DFT results

1. gas-phase dissociative ionization e⁻ + SiF2(OtBu) → SiF(OtBu) + F⁺ + 2 e⁻: r²SCAN-D4//ωB97X-D3(BJ) (remark: not checked against measurements) 0 K thermochemical threshold energy 22.32 eV
2. monoclinic HfO₂ in P2₁/c, C on the O site complexed with C on the O site, charge +1, at a 3-fold site of O, C1 symmetry, local vibrational mode: the only one, mainly a stretch of C-C: RPBE at r²SCAN's lattice (remark: its lab check passed, but had no case like this) ω_harm 1605 1/cm
3. asymmetric CSL grain boundary in bcc Mo (Σ = 27, 35.4°, (1 4̄ 1)/(1̄1 4̄ 5)) with an C interstitial, site ranked 28 of 67 from the most stable by a learned potential, 0.79 solute atoms per nm²: r²SCAN + Landauer transport (remark: this method missed its lab check on pure metals' clean boundaries) change in specific resistance relative to the clean grain boundary 0.020 fΩ m², Sharvin-corrected specific resistance 0.964 fΩ m², R̄ (incident from (1 4̄ 1) grain) 54.4 %, R̄ (incident from (1̄1 4̄ 5) grain) 53.7 %, Landauer conductance divided by cross-sectional area 0.5604 ×10¹⁵ S/m²
4. oxygen interstitial defect in amorphous In-Ga-Zn oxide of metal composition In:Ga:Zn = 1:3:2, at a site where it rests at charge 0 as a peroxide ion, with O bonded to Zn at 1.98 Å, Zn at 2.07 Å, and O bonded to Ga at 1.85 Å, Ga at 2.13 Å: HSE06 (relaxed in HSE06) (remark: a learned potential made the glass; not checked against measurements, and a related check on crystals missed; one site in one model; includes a lasting rearrangement of the glass) effective electron–electron correlation energy U -0.40 eV
5. (111)-oriented bixbyite In₂O₃ hydroxylated to 3.4 bridging OH per nm² and then covered with 2.3 adsorbed HF per nm², removal of one surface atom as H2O(g), 1.78 nm² cell: RPBE//r²SCAN+rVV10 (remark: not checked against measurements; a rebuilt layer, which a real surface needn't reach; an upper bound) E_removal (easiest site found, any ligands from the surface) 0.67 eV
6. amorphous In-Ga-Zn-O (In:Ga:Zn = 1:4:1), O atom (bonded to 1 In and 2 Ga; 2.69 Å from the defect) at an O vacancy holding one H (charge +1; as H on metal; the missing O was bonded to 1 In and 2 Ga; nearest metals Ga at 1.7 Å, Ga at 1.9 Å, In at 2.2 Å, Ga at 3.4 Å and In at 3.4 Å): HSE06 on r²SCAN geometries (remark: such values missed their lab check; a learned potential made the glass) ¹⁷O quadrupolar coupling constant C_Q 5.05 MHz
7. the gas-phase dissociation ZrCl(OH)2 → ZrCl(OH) + OH: B2GP-PLYP-D3(BJ)//ωB97X-D3(BJ) (remark: not checked against measurements; a ground state's spin is unsure) bond dissociation energy D_0 5.73 eV
8. Ru substituting for Al at the coincidence interface of RuAl(110) with Ti(0001), substituting for Al 1.3 Å from the interface plane, one antisite atom per 1.26 nm², matched at 10:18 surface cells, rotated by 5.3°, Ti strained by -2.2% and -4.2%: r2SCAN (remark: not checked against measurements; an idealized interface, with no sites tried inside the Ti; a lower structure may exist; a lower, rearranged form isn't counted) E_seg relative to a substitutional site in bulk RuAl (negative if bound) -0.21 eV
9. a-InGaZnO₄ at a low density of 5.53 g/cm³, O atom (bonded to 1 In and 2 Ga; 2.29 Å from the defect) at an O vacancy holding two H (charge +2; as one H on metal and a hydroxyl; the missing O was bonded to 1 In, 1 Ga and 1 Zn; nearest metals Zn at 1.9 Å, In at 2.1 Å, Ga at 2.7 Å, Zn at 3.4 Å and Zn at 3.4 Å): r2SCAN (remark: not checked against measurements; a learned potential made the glass; without the cell's charged background, about 0.2 eV higher per unit of positive charge; with the core hole its sign may differ) initial-state O 1s core-level binding energy shift relative to the O average in the defect-free film 0.45 eV, initial-state chemical shift of the O 1s XPS binding energy from the same atom's defect-free value 0.26 eV
10. gas-phase dissociative electron attachment e⁻ + TeCl(OiPr) → Te(OiPr)⁻ + Cl: CCSD(T)//ωB97X-D3(BJ) (remark: not checked against measurements) 0 K thermochemical threshold energy 0.82 eV
11. SiCl₃CH₃ adsorbate on the Ni/Si-terminated NiSi(111) facet: rev-vdW-DF2 (remark: this method missed its lab check on binding energies) Gibbs adsorption energy within the harmonic approximation at 200 °C and 10 Pa 0.76 eV, Gibbs adsorption energy within the harmonic approximation at 300 °C and 10 Pa 1.00 eV, Gibbs adsorption energy within the harmonic approximation at 400 °C and 10 Pa 1.23 eV
12. the gas-phase reaction BF3(PH3) → BF3 + PH3: ωB97M-V//PBE0-D3(BJ) (remark: this method missed its lab check; a ligand is only loosely held) bond dissociation enthalpy (BDE) at 298 K 9.9 kJ/mol, reaction free energy at 298 K and 1 bar -22 kJ/mol, reaction free energy at 500 K and 1 bar -47 kJ/mol, reaction free energy at 700 K and 1 bar -71 kJ/mol
13. Σ3 (445̄)‖(2̄2̄7)[11̄0] asymmetric tilt grain boundary in CsCl-type RhAl: r2SCAN smallest distance between two Al atoms 2.65 Å, shortest Al-Rh contact 2.45 Å, smallest distance between two Rh atoms 2.73 Å
14. indium gallium oxide (amorphous, 1 In per 5 Ga), O atom (bonded to 1 In and 2 Ga; 3.22 Å from the defect) at an O vacancy (charge 0; the missing O was bonded to 1 In and 2 Ga; nearest metals In at 1.5 Å, Ga at 1.8 Å, Ga at 2.5 Å, Ga at 3.4 Å and Ga at 3.7 Å): LAK on r²SCAN geometries (remark: such values missed their lab check; a learned potential made the glass) ¹⁷O quadrupolar coupling constant C_Q 4.34 MHz
15. gaseous BMe3(AsH3), name: (arsine)trimethylboron: ωB97X-D3(BJ) ZPE correction 3.737 eV
16. adsorbed CF₃I on bare Cu(111), coverage 1.14 per nm², intact: r²SCAN+rVV10 Q_Bader(adsorbate), net -0.09 e, adsorbate-induced work-function shift, Δφ -0.34 eV
17. bare (110) face of tungsten, reaction HfCp(OMe)3 → C8H13HfO3* + H* (by C-H scission; HfCp(OMe)3 = (cyclopentadienyl)trimethoxohafnium) at a full inhibitor layer of acetic acid (bound by AcOH → C2H3O2* + ½ H2; 7.4 per nm²), less one molecule per cell,, 1.48 nm² cell: rev-vdW-DF2//r²SCAN+rVV10 (remark: not checked against measurements) transition-state level, with the zero of energy at the separated reactants 1.62 eV, activation energy from the adsorbed state 1.82 eV, inhibitor-induced shift in transition-state energy (inhibited minus uninhibited surface, each at its best site) 4.29 eV
18. reaction CuCl(PH₃)(g) → CuCl(g) + PH₃(g): r²SCAN-D4//ωB97X-D3(BJ) (remark: not checked against measurements) bond dissociation energy D_0 2.04 eV
19. a-SiO₂ with an OH site density of 4.1 sites/nm², reaction [C4H9O3P]H* + Ru(EtCp)(dmpd) → [C4H9O3P]Ru(EtCp)* + Hdmpd (Ru(EtCp)(dmpd) = (2,4-dimethylpentadienyl)(ethylcyclopentadienyl)ruthenium) at a full inhibitor layer of butylphosphonic acid (bound by BuPO3H2 + OH* → PC4H10O3* + H2O; 3.4 per nm²), less one molecule per cell,, 1.45 nm² cell, gas at 10 Pa: transition-state theory on rev-vdW-DF2//r²SCAN+rVV10 (remark: not checked against measurements; from a constrained structure, not a true saddle; one patch of a glass that a learned potential made; the slab has a lower form; with estimated vibrations) Arrhenius Ea of the reaction from the adsorbed state at 250 °C 0.93 eV, lg(k/s⁻¹) for the reaction starting from the adsorbed state, 250 °C 4.4, log10(k_rev/s⁻¹) at 250 °C 3.2, log10 of the reactive sticking coefficient at 250 °C -7.3
20. β-Si₃N₄ in P6₃/m, C on the Si site complexed with C on the Si site, charge -4, C1 but nearly Cs symmetry, local vibrational mode: the 4th highest of 5 found about its light atoms, mostly of atoms other than the defect's C and C, in a phonon gap: r2SCAN (remark: its lab check passed, but had no case like this; the structure may be metastable in r2SCAN; further local modes may be missing) ω_harm 781 1/cm, harmonic frequency with both ¹²C atoms of the defect replaced by ¹³C 779 1/cm
21. gaseous Mo(EtCp), name: (ethylcyclopentadienyl)molybdenum: B2GP-PLYP-D3(BJ)//ωB97X-D3(BJ) Eel(doublet) − Eel(sextet) 0.10 eV, electronic energy gap (quartet minus sextet) 0.10 eV
22. intermetallic NiAl in Pm3̄m, step along [011] on the Al-terminated (100) surface, unreconstructed, one layer high, from the vicinal (5 -1 1) surface with terraces 10.1 Å wide, second lowest-energy edge termination in PBEsol at midway chemical potentials, whose least coordinated atom is Al with 6 neighbours, stoichiometric: RPBE on rescaled PBEsol geometries (remark: the same calculation in r2SCAN+rVV10 missed its lab check) step formation energy E_step per unit cell along the step 312 meV, formation energy per unit length of step edge 75.7 meV/Å
23. near-interface O vacancy in Al₂O₃/GaN(0001), 3.2 Å into the amorphous Al2O3 from interface 2, the N face, (000-1), of GaN against Al2O3, at a site bonded to 3 Al, Fermi level at the VBM of GaN, against O2 molecules: HSE06 (remark: one site in one model; not checked against measurements) defect formation energy in charge state +1 3.32 eV, defect formation energy in charge state 0 6.45 eV
24. surface-bound CH₂CH on IrSi (011) in the b < a < c axis setting, Si-terminated: rev-vdW-DF2 (remark: this method missed its lab check) formation energy referenced to gas-phase CH₄ and H₂ 1.70 eV